Calculated properties

Li₂NbAsO₆ (R3̄) | SevenNet-0 (machine-learned potential) | shear modulus (Hill average) 101.8 GPa | Young's modulus (Hill average) 249.6 GPa | elastic constant C11 280.3 GPa | elastic constant C12 65.46 GPa | elastic constant C13 97.70 GPa | elastic constant C33 284.5 GPa
NiAu₄Cu₂ (I4/mmm) | r2SCAN | density of states within about 0.2 eV of the Fermi level 0.366 states/eV per atom